formula & symmetry & case & method & remark & theoretical energy gap [eV] \\
\hline
TlGa$_4$AlP$_6$ & P3m1 & - & DFT-HSE06 & - & 1.52 \\
CsGaSe$_2$-mC16 & C2/c & using the CsAlSe$_2$ cell parameters & DFT-r2SCAN & - & 2.95 \\
AgSnGaF$_6$ & P3 & (0001) plane strained biaxially by +3% & DFT-HSE06 & - & 5.00 \\
Cs$_2$BiOF$_5$ & I4mm & using the Cs$_2$VOF$_5$ cell parameters & DFT-HSE06 & - & 3.50 \\
Hf$_2$PTe$_2$ & C2/m & - & DFT-r2SCAN & - & 0.00 \\
NbCoCuAl & F$\bar{4}$3m & - & DFT-HSE06 & - & 0.49 \\
Te$_2$Se & R3m & (0001) plane strained biaxially by -3% & r²SCAN0 & - & 1.33 \\
PdCuS$_2$ & Pmna & using the PtCuS$_2$ cell parameters & WC & - & 0.00 \\
Sr$_2$Ag$_2$AsPO$_8$ & Amm2 & - & DD-RSH-CAM+SOC & - & 5.44 \\
PdHgS2 & P3m1 & - & vdW-DF-cx & - & 0.00 \\
CuHg$_2$InS$_4$ & Cm & - & WC & - & 0.00 \\
Mg4ZnO5 & I4/mmm & at 6 GPa & r²SCAN+rVV10 & - & 3.64 \\
BaB$_2$SnO$_6$ & R$\bar{3}$ & (0001) plane strained biaxially by -1.5% & HISS+SOC & - & 6.75 \\
Mg$_2$La$_3$Ag & P4/mmm & - & DFT-PBEsol & - & 0.00 \\
Pb6SeTe5 & C2/m & - & DFT-HSE06 & - & 1.08 \\
CaCoPtO$_6$ & P312 & using the CaIrPtO$_6$ cell parameters & DFT-PBEsol & - & 0.00 \\
MgCd3Te4 & I-42m & - & DFT-HSE06 & - & 1.94 \\
PtZnF4 & I-4 & - & DFT-PBEsol & doubtful & 0.42 \\
Cd$_2$ZnO$_3$ & Cc & - & DFT-HSE06 & - & 1.28 \\
TiMoSi & Ima2 & - & DFT-HSE06 & - & 0.00 \\
Sn$_3$GeSi$_6$ & R3m & shear strain of +1.12% between the [0001] and [11$\bar{2}$0] directions & DFT-r2SCAN & doubtful: the gap is so narrow that the bands may be crossed or inverted & 0.09 \\
Pd$_5$Tl & Cmmm & - & DFT-PBEsol & - & 0.00 \\
RbCd$_3$ZnPAs$_2$ & Pmm2 & - & optB88-vdW & - & 0.19 \\
Sr2PbO4-type cadmium stannate & - & - & DFT (LDA) & - & 0.50 \\